Calculated properties

* niobium disilicide (NbSi$_2$) (#180), one added atom of antimony, Si-site kick-out, with the displaced Si kept in the cell: DFT-r2SCAN μ(Sb) 0 Bohr magnetons, defect relaxation volume 26.3 Å^3, shortest Sb-Nb interatomic distance 2.70 Å, shortest Sb-Si interatomic distance 2.71 Å
* Ta$_2$AlC (#194), Sb incorporated on the Al sublattice (Sb$_{Al}$): DFT-r2SCAN μ(Sb) 0 Bohr magnetons, defect relaxation volume 4.6 Å^3, shortest Sb-Ta interatomic distance 2.86 Å, shortest Sb-Al interatomic distance 3.19 Å